Calculated properties

At the RPBE//rev-vdW-DF2 level, CF3C(O)O* → CF3CO* + O* on Ir(100) (remark: not checked against measurements) shows a Δ_rE for separately adsorbed species of 0.31 eV.
According to DFT-r2SCAN, the vacancy–sulfur complex (V_N–S_N) in GaN (net spin 0 μB at charge +2 and 1 μB at charge +1) (remark: the pair isn't bound at some charges; such barriers missed their lab check, and real ones can be far lower) has a classical electron capture barrier at charge +2 from the configuration coordinate diagram of 0.00 eV, a nonradiative electron capture barrier in the Marcus approximation, charge state +2 before capture of 0.00 eV, a classical hole capture barrier at charge +1 from the configuration coordinate diagram of 0.44 eV and a non-radiative hole-capture barrier by Marcus theory, starting from charge state +1 of 0.42 eV.
At the r2SCAN+rVV10 level, a surface C atom (bonded to 3 H, and to S of the adsorbate; 1.2 Å below the adsorbate-free surface's top heavy atom) beside reacted atomic S (turned into CH3S (with CH3 from the slab, on Si)) on α-cristobalite SiO2 (101) with a trimethylsiloxy grafting density of 2.4 nm⁻² and a surface OH density of 2.4 nm⁻² (coverage 0.61 per nm²) (remark: one of several forms of this termination; other products may be lower) shows a d(C–H) of 1.09 angstrom and an interatomic distance of the C-S bond (substrate to adsorbate) of 1.83 angstrom.
According to PBEsol ΔSCF on r2SCAN+rVV10 geometries, a Cl atom (bonded to 3 Co of the surface; one of 2 alike) of reacted AlMeCl2 (split into CH3Al (on Co) and 2 × Cl (on Co)) on bare Co(0001) slab (coverage 1.19 per nm²) (remark: not checked against measurements; other products may be lower) has a core-level Cl 2p3/2 binding-energy shift (relative to Cl bonded to Al in gaseous AlMeCl2, after adding the adsorbate-free surface's work function) of -2.03 eV.
At the HSE06 on r2SCAN+rVV10 geometries level, a bilayer of H-MoSTe (S-Mo-Te from the bottom) on H-MoSTe (Te-Mo-S from the bottom) in AbA BcB stacking (sites lettered from the bottom, anions in capitals) (remark: not checked against measurements) shows an energy splitting of the two highest occupied bands at K of 75 meV and an electrostatic potential offset Δφ of the upper layer relative to the lower (averaged over atomic positions) of -74.2 mV.
According to ωB97M-V/SMD//B3LYP-D4, the aqueous cleavage of the Y-O bond of Y(OH)2(H2O)-OSi(OH)3 (a cluster model of a silicate of Y) by water (3 further explicit waters, in pure water, hydrolysis) (remark: this method missed its lab check; includes the metal's uptake of water; the metal may hold too few waters; forms with a further bridge, which can be much lower, were left out) has an electronic activation energy ΔE‡ for breaking the Y–O bond, referenced to infinitely separated reactants of -74.0 kJ mol⁻¹.
According to PBEsol ΔSCF on r2SCAN+rVV10 geometries, a surface Si atom (bonded to Si and 2 Ge, and to C of the adsorbate; 2.0 Å below the adsorbate-free surface's top heavy atom) beside reacted MgCp2 (turned into C10H10ClMg (with Cl from the slab, on Cl and Si)) on Si0.5Ge0.5(100)-(2×1), with one Cl on each dimer atom (coverage 0.82 per nm²) (remark: its lab check passed, but had no case like this; one random arrangement of the alloy; other products may be lower) has a Si 2p3/2 BE (vs. E_vac of the adsorbate-free surface, one-point calibration to experiment) of 105.49 eV and a Si 2p3/2 relative binding energy (substrate line set to zero) of 0.13 eV.
At the r2SCAN on HSE06 geometries level, O on P's site next to Te on P's site in zinc-blende GaP (F-43m) (charge +1, spin 1/2, about C1 symmetry, nucleus: O with 3 Ga at 1.95 to 2.02 Å, part of the defect, 2.93 Å from the atom with the most spin) (remark: this charge is never the stable one) shows an e²qQ/h for ¹⁷O of 6.51 MHz and a N↑ − N↓ in the atom's Voronoi cell of 0.097 electrons.
According to RPBE at r2SCAN's lattice, the oxygen–aluminum complex (O_i–Al_Si) in 4H-SiC (P63mc) (4H polytype, charge +1, Cs symmetry, local vibrational mode: the 2nd highest of 4, mostly of atoms other than the defect's O and Al) (remark: may lie within the host's longitudinal optical band) has a harm. freq. of 975 1/cm.
According to r2SCAN ΔSCF, the selenium–nitrogen complex (Se_As–N_As) in GaAs (charge +1, atom: Se with 4 Ga at 2.54 to 2.65 Å, part of the defect) (remark: such values missed their lab check, which had only other elements; one k-point can split like atoms by about 0.3 eV) has a ΔE_B(Se 3d) relative to Se_As (q = +1) of -0.09 eV, a Se 3d BE shift due to initial-state effects, relative to the Se-on-As defect at q = +1 of -0.07 eV and a final-state component of the Se 3d CLS (vs. Se_As with q = +1) of -0.02 eV.
At the rev-vdW-DF2 on r2SCAN+rVV10 geometries level, the reaction Ta-O + HCl → Ta-Cl + H-O of one molecule with one Ta-O bond in glassy Ta2O5 (lowest found in a search over such bonds) (remark: barely checked against measurements; a learned potential made the glass; probably about 0.2 eV too low, to judge by coupled cluster on molecules; the search is unsure in glasses with a metal; the molecule may have easier ways to react; the attacked bond doesn't fully break; a higher saddle may lie on the way) shows a TS energy (relative to the isolated molecule and bare glass) of 0.46 eV.
According to HSE06 on r2SCAN+rVV10 geometries, wurtzite AlN:Mg,Hf (25 cation% Mg, 25 cation% Hf, substituted as whole cation columns along c) (stress-free, Al24Mg12Hf12N48 cell, lowest unconstrained path found for polarization reversal in 48 formula units) has a calculated band gap E_g (at the transition state) of 3.16 eV.
At the HSE06 band edges on the r2SCAN+rVV10 line-up level, a shorted capacitor of polar (Pca21) ZrO2 (001) on Ti-ended TiN(111) and under Mo(110) (8 cation planes thick, rock-salt TiN and bcc Mo strained to fit the film, abrupt single-domain model, polarization counted from cubic fluorite, polarized toward the top interface) (remark: this method missed its lab check) shows an electron Schottky barrier height with polarization pointing away from the interface of 1.29 eV, an n-type Schottky barrier with polarisation pointing towards the interface of 1.92 eV, a hole barrier height for polarization directed away from the interface of 4.26 eV and a Φ_p (P pointing toward the interface) of 3.64 eV.
According to DFT-r2SCAN, an O atom (bonded to 2 In and 1 Zn; 2.87 Å from the defect) at an O vacancy holding two H (charge +2; as one H on metal and a hydroxyl; the missing O was bonded to 4 In; nearest metals In at 1.9 Å, In at 2.4 Å, In at 2.5 Å, In at 2.9 Å and Zn at 3.5 Å) in amorphous oxide of In and Zn in the atomic ratio 2:1 (remark: not checked against measurements; a learned potential made the glass; without the cell's charged background, about 0.2 eV higher per unit of positive charge; with the core hole its sign may differ) has an O 1s BE shift (initial state only) vs. mean O BE of the defect-free film of -0.10 eV and an O 1s binding energy shift in the initial-state approximation, relative to the same atom without the defect of 0.08 eV.
According to HSE06-D3(BJ)//r2SCAN+rVV10, the reaction GaCH3(g) + NH2* → NH(GaH(CH3))* (insertion in a surface bond) at a surface In atom on otherwise H-terminated InN(0001) (H on three top atoms in four, a neighbouring In bears H, 1.30 nm² cell) (remark: not checked against measurements; its electronic state is in doubt; the path was followed in a higher electronic state; the surface has already gained unpaired spins; the surface rearranged as it relaxed) has a precursor-state adsorption energy before reaction (negative = bound) of -2.53 eV.
According to ωB97M-V/SMD//B3LYP-D4 with no outer waters, [ZnI2(H2O)2] in water (tetrahedral, singlet) has a HOMO level of -8.925 eV, a lowest unoccupied MO energy (orbital may be spatially diffuse) of 0.585 eV, a solvation energy from a continuum solvent model of -133.7 kJ mol⁻¹ and an electric dipole moment of 14.04 D.
At the G0W0@ωB97X-D3(BJ)//ωB97X-D3(BJ) level, gaseous GeCl3(OCH2CF3) (name: trichloro(2,2,2-trifluoroethoxy)germane) shows an E_B of occupied level 7 (numbered from the HOMO, degenerate levels grouped) of 13.4 eV, an E_B of occupied level 8 (numbered from the HOMO, degenerate levels grouped) of 14.7 eV, an E_B of occupied level 9 (numbered from the HOMO, degenerate levels grouped) of 14.8 eV, an E_B of occupied level 10 (numbered from the HOMO, degenerate levels grouped) of 15.5 eV, an E_B of occupied level 11 (numbered from the HOMO, degenerate levels grouped) of 15.5 eV and an E_B of occupied level 12 (numbered from the HOMO, degenerate levels grouped) of 15.8 eV.
At the DFT-r2SCAN level, lithium diffusion by exchange with a vacancy in MoC (P-6m2) (on Mo's site, paired with a vacancy of Mo, rich limits set by the pure elements or spontaneous vacancies, ignoring other compounds) (remark: this method missed its lab check; diffusion in real samples may be far faster) shows a diffusion activation energy at the equilibrium vacancy concentration under Mo-rich conditions of 7.92 eV and a diffusion activation energy at the equilibrium vacancy concentration under C-rich conditions of 7.50 eV.
According to r2SCAN+rVV10, a top Cd atom (originally bonded to 7 F) carrying 2 I (the surface has 2 F fewer) on CdF2(111) surface (1.50 nm² cell) (remark: a state may be metastable) has a q_Bader(Cd) of 1.35 e, a net Bader charge of all ligands of -0.80 e, an outward displacement Δz of the cadmium atom of 0.06 angstrom, a bond length from the Cd atom to its nearest bonded surface atom of 2.29 angstrom and a N_b(Cd–surface), remaining of 5.
According to DFT-r2SCAN, Sc at the Mo(001)/TiN(001) coincidence interface (most stable site, one solute atom per 0.79 nm², matched at 8:9 surface cells, rotated by 45°, TiN strained by -0.7% and -0.7%) (remark: an idealized interface, with no sites tried inside the TiN) has a nearest N neighbour distance from the Sc solute of 2.30 angstrom, a nearest Mo neighbour distance from the Sc solute of 2.91 angstrom, a nearest Ti neighbour distance from the Sc solute of 3.14 angstrom, a net Bader charge of the Sc solute of 1.53 e, a Hirshfeld magnetic moment of the Sc solute of 0.00 μB and a Voronoi volume of the Sc solute of 18.5 Å³.
At the DFT-r2SCAN level, interstitial H (charge +1) in amorphous In2O3 (remark: not checked against measurements; a learned potential made the glass; without the cell's charged background, about 0.2 eV higher per unit of positive charge; with the core hole its sign may differ; some sites aren't minima in HSE06; some sites include a lasting rearrangement of the glass) shows an initial-state ΔE_B(O 1s) (mean for non-hydroxyl O within 4 Å of the defect, referenced to the same atoms in the defect-free cell, averaged over 29 sites) of 0.09 eV, an initial-state O 1s core-level shift (CLS) in binding energy, averaged over non-OH O within a 4 Å radius of the defect versus the same atoms in the pristine host, lowest among 29 defect sites of -0.07 eV and an initial-state O 1s ⟨E_B(with defect) − E_B(without defect)⟩ over the same non-OH O atoms within 4 Å of the defect (maximum of 29 sites) of 0.17 eV.
According to PBEsol ΔSCF on r2SCAN+rVV10 geometries, a C atom (in a molecule with no bond to the surface; bonded to 3 C and Hf; one of 2 alike) of intact adsorbed Hf(MeCp)2Me(OMe) on hydroxylated (0001) surface of α-Al2O3 with a bridging OH density of 15.3 nm⁻² (coverage 0.73 per nm²) (remark: not checked against measurements) has a core-level C 1s binding-energy shift (relative to C bonded to 3 C and Hf in gaseous Hf(MeCp)2Me(OMe)) of -0.87 eV.
According to ωB97M-V//ωB97X-D3(BJ), gaseous Co(C2H5)Cl2I (remark: spin-contaminated; a ground state's spin is unsure) has an energy of the quartet relative to the doublet of 3.0 kJ/mol.
According to DFT-r2SCAN, an O atom (bonded to 3 In and 1 Ga; 3.20 Å from the defect) at an O vacancy with one H 2.8 Å away (charge -1; as H on metal; the missing O was bonded to 2 In, 1 Ga and 1 Zn; the metals nearest to the vacant site are In at 1.5 Å, In at 2.1 Å, Zn at 2.2 Å, Ga at 2.2 Å and Ga at 3.4 Å) in amorphous oxide with a metal composition of In:Ga:Zn = 3:1:2 (remark: not checked against measurements; a learned potential made the glass; metals trap two of the electrons, and in HSE06 such forms are almost never as stable as charge +1; without the cell's charged background, about 0.2 eV higher per unit of positive charge; with the core hole its sign may differ) has an O 1s BE shift (initial state only) vs. mean O BE of the defect-free film of 0.26 eV and an O 1s binding energy shift in the initial-state approximation, relative to the same atom without the defect of 0.07 eV.